DFT results

Formula, Space group, System, Functional, Remark, Result
gas-phase reaction Sc(OEt)3 → Sc(OH)(OEt)2 + C2H4, -, -, transition-state theory on ωB97M(2)//PBE0-D3(BJ), not checked against measurements, log10 of the high-pressure-limit rate constant in s⁻¹ at 200 °C -17.8; log10 of the high-pressure-limit rate constant in s⁻¹ at 300 °C -12.3; log10 of the high-pressure-limit rate constant in s⁻¹ at 400 °C -8.5
monoclinic HfO2, P21/c, "F on O's site next to interstitial H, charge +1, spin 1/2, on the O site with 3 Hf at a mean 2.08 Å, about C1 symmetry, nucleus: Hf with 7 O at 2.05 to 2.24 Å, 3.34 Å from the atom with the most spin", HSE06 hybrid DFT, "hardly checked against measurements for such a metal; this charge is never the stable one; the orbital term is left out, and may be large; the isotropic part lacks core polarization", isotropic component of the ¹⁷⁷Hf hyperfine tensor 18.6 MHz; dipolar ¹⁷⁷Hf hyperfine coupling constant T (A∥ = a_iso + 2T) -0.85 MHz
"amorphous Si40C44H60 (SiC:H, [H] = 42 at.%)", -, "reaction Si-H + HF → Si-F + H2 of one molecule with one Si-H bond, lowest found in a search over such bonds", PBE0-D3(BJ) on r²SCAN+rVV10 geometries, the same calculation in r2SCAN+rVV10 missed its lab check on reaction energies; the glass is a bond-switching model, "energy change on reaction (starting from the free gas and the empty glass, by-product lost to the gas phase, negative if energetically favoured) -1.34 eV"
one Ti atom on free-standing monolayer 1H-MoSe2 with a vacancy of one Mo and all its six Se neighbours, -, -, RPBE on r²SCAN+rVV10 geometries, not checked against measurements; may not be converged; the empty opening is metastable; a trap on the path costs more to leave; leaving the opening costs more, "E_b for penetration through the sheet, from the landing site 0.55 eV"